DFT results

According to DFT-HSE06, orthorhombic CoPtNi₂Si₄ (cobalt platinum nickel silicide) [Fmm2] (I4mm order with 100% unlike pairs) has a density of states within about 0.4 eV of the Fermi level of 0.229 states/eV per atom. At the rev-vdW-DF2 level, orthorhombic PF₃ [Ama2] (remark: doubtful: two programs disagree under rev-vdW-DF2) shows a volume of 16.9 Å³ per atom. According to PET-OMat-S+D3(BJ) (machine-learned potential), rhombohedral CS₁₄ [R3̄m] has a lowest optical phonon at the zone centre (negative if imaginary) of -45.46 cm⁻¹. At the DFT-HSE06 level, CsRbHgTe [P4/nmm] shows an energy relative to the F-43m order of -8.508 meV/atom.